Simulation summary

Q: What does LAK on r2SCAN geometries give for an In atom (bonded to 5 O; 3.73 Å from the defect) at interstitial H (charge -1; as H on metal; nearest metals Zn at 1.6 Å, In at 2.0 Å, Zn at 3.2 Å, Zn at 3.3 Å and In at 3.7 Å) in reduced-density amorphous InGaZnO4 (ρ = 5.53 g cm⁻³) (remark: such values missed their lab check, which had only other elements; a learned potential made the glass; usually not the lowest form at this charge)?
A: The ¹¹⁵In NQCC (C_Q) is 168 MHz.